{"compound": "PdRhVS4", "space_group": "Imma, orthorhombic", "method": "DFT (r2SCAN)", "energy of formation [eV/atom]": -0.7}
{"compound": "K2CeTa5O15", "space_group": "P4/mbm", "method": "r2SCAN+U", "energy of formation [eV/atom]": -3.3}
{"compound": "Cu7Te4", "space_group": "P-3m1", "method": "DFT (r2SCAN)", "energy of formation [eV/atom]": -0.1}
{"compound": "Rb8O3Cl2", "space_group": "C2/m", "method": "r2SCAN+rVV10", "energy of formation [eV/atom]": -1.4}
{"compound": "BaNpS3", "space_group": "Pnma, orthorhombic", "method": "r2SCAN+rVV10", "energy of formation [eV/atom]": -2.2}
{"compound": "TlFe2Br6", "space_group": "C2, monoclinic", "method": "r2SCAN+U+rVV10", "energy of formation [eV/atom]": -0.7}
{"compound": "Pt2Bi3Te", "space_group": "P21", "method": "r2SCAN+rVV10", "energy of formation [eV/atom]": -0.3}
{"compound": "Zr2AuGe2", "space_group": "P4/mbm, tetragonal", "method": "DFT (r2SCAN)", "energy of formation [eV/atom]": -0.7}
{"compound": "Cs3LiTi7O16", "space_group": "P1, triclinic", "method": "DFT (r2SCAN)", "energy of formation [eV/atom]": -3.1}
{"compound": "LaHfCu", "space_group": "P4/nmm, tetragonal", "method": "DFT (r2SCAN)", "energy of formation [eV/atom]": -0.1}
{"compound": "Rh2MnIn", "space_group": "P4/mmm, tetragonal", "method": "DFT (r2SCAN)", "energy of formation [eV/atom]": -0.5}
{"compound": "RbPa(BO3)2", "space_group": "C2/c, monoclinic", "method": "DFT (r2SCAN)", "energy of formation [eV/atom]": -3.0}
{"compound": "CaYCuTe2Se", "space_group": "Cmcm", "method": "r2SCAN+rVV10", "energy of formation [eV/atom]": -1.5}
{"compound": "PdAg3", "space_group": "Pmmn", "method": "DFT (r2SCAN)", "energy of formation [eV/atom]": -0.1}
{"compound": "NH4Mg(HSO4)(SO4)·2H2O", "space_group": "P-1, triclinic", "method": "r2SCAN+rVV10", "energy of formation [eV/atom]": -1.4}
{"compound": "Th6Si2PTe3", "space_group": "C2/m, monoclinic", "method": "r2SCAN+rVV10", "energy of formation [eV/atom]": -1.3}